DFT results

We ran PBEsol on ZrGe₂C₃ in Imm2 and found that its transverse speed of sound in a polycrystal is 3.074 km/s and its elastic Debye temperature is 434.0 K.
We ran PBEsol on SrCr2C2 in I4/mmm and found that its transverse speed of sound in a polycrystal is 3.016 km/s and its elastic Debye temperature is 417.7 K.
When Ag₂Cu₆Ge in Imm2 is calculated with SevenNet-0 (machine-learned potential), the transverse speed of sound in a polycrystal is 1.733 km/s and the elastic Debye temperature is 243.1 K.
When AlHg₂CuSe₃S in Cm is calculated with PET-OMAD-S (machine-learned potential), the transverse speed of sound in a polycrystal is 1.712 km/s and the elastic Debye temperature is 199.2 K.